DFT results

the Ca4MgTe5(11-20) surface in R-3m (slab thickness = 8.8 Å) was studied in PET-MAD-S 1.6 (machine-learned potential), where its surface energy equals 0.6 J/m2. Within DFT-r2SCAN, the MgCoAs(110) surface in Pnma (slab thickness = 10.1 Å) (remark: doubtful) is found to have a surface energy of 1.3 J/m2. The (100) surface of β-MoGe2 in I4/mmm (9.9 Å film) was studied in DFT-r2SCAN, where its surface energy equals 2.1 J/m2. Within WC, the HfIn2(001) surface in I41/amd (slab thickness = 13.4 Å) (remark: doubtful: it includes the strain energy of another functional's geometry) is found to have a surface energy of 1.3 J/m2. the In2PSb(010) surface in Cm (slab thickness = 10.9 Å) was studied in DFT-HSE06, where its surface energy equals 0.5 J/m2. The (010) surface of BiVO4 in Pbcn (11.9 Å film) was studied in MACE-MPA-0 (machine-learned potential), where its surface energy equals 0.2 J/m2. the BaAgSi(001) surface in P213 (slab thickness = 13.6 Å) was studied in DFT-r2SCAN, where its surface energy equals 0.8 J/m2. Within DFT-PBEsol, the (001) surface of AgGaOS in P21/c (5.8 Å film) is found to have a surface energy of 0.5 J/m2. Within DFT-HSE06, the Hf3Pd2NiGaAl2(010) surface in Amm2 (slab thickness = 6.1 Å) (remark: doubtful: it includes the strain energy of another functional's geometry) is found to have a surface energy of 2.1 J/m2. the WTiO4(110) surface in I41md (slab thickness = 11.9 Å) was studied in PET-OMAD-S (machine-learned potential), where its surface energy equals 1.1 J/m2. the Sr2MnTeO6(100) surface in I4/m (slab thickness = 5.6 Å) was studied in DFT-r2SCAN (remark: not the ground state), where its surface energy equals 0.8 J/m2. the CrPdAs(010) surface in Pnma (slab thickness = 7.5 Å) was studied in DFT-r2SCAN, where its surface energy equals 1.2 J/m2. the Au3CuIn(001) surface in P21/c (slab thickness = 16.6 Å) was studied in DFT-HSE06 (remark: doubtful: it includes the strain energy of another functional's geometry), where its surface energy equals 0.9 J/m2. Within optB88-vdW, the Sc3Se(110) surface in I-4 (slab thickness = 7.8 Å) (remark: doubtful: it includes the strain energy of another functional's geometry) is found to have a surface energy of 1.2 J/m2. the MoCo3Si5(11-20) surface in P3m1 (slab thickness = 7.5 Å) was studied in DFT-r2SCAN, where its surface energy equals 2.2 J/m2. The (010) surface of CaMg3Zn in P21/m (8.5 Å film) was studied in vdW-DF-cx, where its surface energy equals 1.0 J/m2. Within DFT-PBEsol, the YScPd2Ga2(11-20) surface in P-3m1 (slab thickness = 4.4 Å) is found to have a surface energy of 1.6 J/m2. the BaCuSeF(100) surface in P4/nmm (slab thickness = 6.2 Å) was studied in HISS+SOC (remark: doubtful: it includes the strain energy of another functional's geometry), where its surface energy equals 0.5 J/m2. Within DFT-r2SCAN, the YZrN2(110) surface in P4/mmm (slab thickness = 9.4 Å) is found to have a surface energy of 1.2 J/m2. Within DFT (LDA), the Al2BAs3(100) surface in I-4m2 (slab thickness = 3.8 Å) (remark: doubtful: it includes the strain energy of another functional's geometry) is found to have a surface energy of 0.7 J/m2. the Hf2Al(100) surface in I4/mcm (slab thickness = 6.8 Å) was studied in DFT-HSE06 (remark: doubtful: it includes the strain energy of another functional's geometry), where its surface energy equals 2.2 J/m2. the CuGe2P3(010) surface in Cc (slab thickness = 11.3 Å) was studied in PET-OMAD-S (machine-learned potential), where its surface energy equals 0.8 J/m2. The (001) surface of TaNb2Si6 in C222 (6.6 Å film) was studied in WC (remark: doubtful: it includes the strain energy of another functional's geometry), where its surface energy equals 2.5 J/m2. the Rb2MgCdF6(110) surface in Fm-3m (slab thickness = 6.0 Å) was studied in r2SCAN+D3(BJ)-ATM, where its surface energy equals 1.0 J/m2. The (001) surface of Ta6Nb5 in C2/m (12.4 Å film) was studied in DFT-r2SCAN, where its surface energy equals 2.8 J/m2. Within BEEF-vdW, the orthorhombic beryllium silicon nitride(100) surface in Pna21 (slab thickness = 12.4 Å) (remark: doubtful: it includes the strain energy of another functional's geometry) is found to have a surface energy of 2.5 J/m2. the Au3Ag(100) surface in I4/mmm (slab thickness = 8.1 Å) was studied in DFT-r2SCAN, where its surface energy equals 1.1 J/m2. the CaMgNi2In4(010) surface in Amm2 (slab thickness = 8.4 Å) was studied in N12 (remark: doubtful: it includes the strain energy of another functional's geometry), where its surface energy equals 1.1 J/m2. the inverse Heusler Mn2CoSb(110) surface (slab thickness = 4.2 Å) was studied in DFT-PBEsol, where its surface energy equals 1.6 J/m2. Within DFT-PBEsol, the scheelite gadolinium niobate(001) surface (slab thickness = 5.5 Å) is found to have a surface energy of 0.8 J/m2. the Au3GeSb(100) surface in P-1 (slab thickness = 8.5 Å) was studied in DFT-r2SCAN (remark: doubtful), where its surface energy equals 0.5 J/m2. Within DFT-HSE06, the Ta3Mo4(0001) surface in R-3m (slab thickness = 13.0 Å) (remark: doubtful: it includes the strain energy of another functional's geometry) is found to have a surface energy of 3.9 J/m2.